1. tetragonal Zr2TiNbO (P4/mmm): r²SCAN average QTAIM atomic volume of Zr 17.0 Å^3, average QTAIM atomic volume of Ti 13.8 Å^3, average QTAIM atomic volume of Nb 26.2 Å^3, average QTAIM atomic volume of O 10.0 Å^3
2. tetragonal Y10Au3As8O10 (I4): r²SCAN average QTAIM atomic volume of Y 13.8 Å^3, average QTAIM atomic volume of Au 24.7 Å^3, average QTAIM atomic volume of As 25.5 Å^3, average QTAIM atomic volume of O 15.0 Å^3
3. tetragonal Y2Ni4IrAs3 (P-4m2): r²SCAN average QTAIM atomic volume of Y 14.6 Å^3, average QTAIM atomic volume of Ni 13.0 Å^3, average QTAIM atomic volume of Ir 20.3 Å^3, average QTAIM atomic volume of As 18.5 Å^3
4. tetragonal Zr2Ir5AlB2 (P4/mbm): r²SCAN average QTAIM atomic volume of Zr 11.7 Å^3, average QTAIM atomic volume of Ir 19.0 Å^3, average QTAIM atomic volume of Al 5.1 Å^3, average QTAIM atomic volume of B 6.9 Å^3
5. monoclinic Ti2GaGe (P2_1/m): r²SCAN average QTAIM atomic volume of Ti 11.4 Å^3, average QTAIM atomic volume of Ga 19.8 Å^3, average QTAIM atomic volume of Ge 21.8 Å^3
6. CsPdNpSe3 (Cmcm): r²SCAN+rVV10 average QTAIM atomic volume of Cs 36.0 Å^3, average QTAIM atomic volume of Pd 20.4 Å^3, average QTAIM atomic volume of Np 19.8 Å^3, average QTAIM atomic volume of Se 31.9 Å^3
7. K2PbHgI4 (C2/m): r²SCAN+rVV10 average QTAIM atomic volume of K 22.5 Å^3, average QTAIM atomic volume of Pb 26.9 Å^3, average QTAIM atomic volume of Hg 44.6 Å^3, average QTAIM atomic volume of I 51.6 Å^3
8. rhombohedral La2Co (R-3m): r²SCAN average QTAIM atomic volume of La 31.6 Å^3, average QTAIM atomic volume of Co 25.1 Å^3
9. trigonal ordered Mg0.5Zn1.5PtSi (P3m1): r²SCAN average QTAIM atomic volume of Mg 5.5 Å^3, average QTAIM atomic volume of Pt 24.2 Å^3, average QTAIM atomic volume of Zn 13.2 Å^3, average QTAIM atomic volume of Si 14.8 Å^3
10. LaInS3 (Pnma): r²SCAN average QTAIM atomic volume of La 20.7 Å^3, average QTAIM atomic volume of In 14.8 Å^3, average QTAIM atomic volume of S 25.2 Å^3
11. tetragonal Pd6ZnIn (P4/mmm): r²SCAN average QTAIM atomic volume of Pd 16.1 Å^3, average QTAIM atomic volume of Zn 11.5 Å^3, average QTAIM atomic volume of In 14.2 Å^3
12. cubic CsAt (cesium astatide) (Pm-3m): r²SCAN+rVV10 average QTAIM atomic volume of Cs 40.4 Å^3, average QTAIM atomic volume of At 59.6 Å^3